Calculated properties

DFT-HSE06 gives the orthorhombic La3Mn2N5 (0 1 0) surface (Immm) (3.7 Å film) (remark: not the ground state; doubtful) an electron affinity χ of 2.59 eV.

DFT-HSE06 predicts that a (11-20) film of CsReCl6 (about 14 Å thick (on the ordered crystal's own axes), with F for the outermost Cl) has an electron affinity χ of 6.30 eV.

In the lab, CeO2 (Fm-3m) shows an electron affinity of 4 eV (from conduction band minimum versus vacuum). HISS gives the fluorite CeO2 (3 1 1) surface (9.8 Å film) an electron affinity χ of 2.36 eV.

HSE12 predicts that the tetragonal SrLaGaO4 (1 0 0) surface (I4mm) (9.6 Å film) has an electron affinity χ of 1.25 eV.

BLYP+D3 predicts that the orthorhombic Ag3AsS4 (1 0 0) surface (Pmn2_1) (7.7 Å film) has an electron affinity χ of 3.79 eV.

DFT-r2SCAN predicts that the monoclinic RbNaMgO2 (0 0 1) surface (C2/c) (4.6 Å film) has an electron affinity χ of 1.52 eV.

HISS predicts that the monoclinic K2CdSnS4 (1 0 0) surface (C2) (14.2 Å film) has an electron affinity χ of 3.37 eV.

N12-SX gives the cubic TiRhAs (1 1 0) surface (F-43m) (8.2 Å film) an electron affinity χ of 3.56 eV.

DFT-HSE06 predicts that the anticotunnite Li2O (0 0 1) surface (5.8 Å film) has an electron affinity χ of 0.89 eV.

TASK gives the rhombohedral CdInPS (11-20) surface (R3m) (8.3 Å film) an electron affinity χ of 3.19 eV.

DFT-PBEsol predicts that a film, in (001) orientation, of Lu2ZrO5 (about 11 Å thick (on the ordered crystal's own axes), with Sc for the outermost Lu) has an electron affinity χ of 1.70 eV.

DFT (LDA) predicts that the (010) surface of Mg2C3 (C2/m) (14.0 Å film) has an electron affinity χ of 2.83 eV.

DFT (LDA) predicts that the (010) surface of CuAlSSe (Cc) (7.6 Å film) has an electron affinity χ of 3.95 eV.

DFT-r2SCAN predicts that the orthorhombic MgCu2SiS2Se2 (1 1 0) surface (Fmm2) (11.0 Å film) has an electron affinity χ of 4.17 eV.

HSE06+D3 predicts that a sheet of Mo2SSeTe2 (Cm) (4 layers) (remark: doubtful) has an electron affinity χ of 4.25 eV.

HSE12s gives the tetragonal RbKCaH4 (1 0 0) surface (I4mm) (4.4 Å film) an electron affinity χ of 0.68 eV.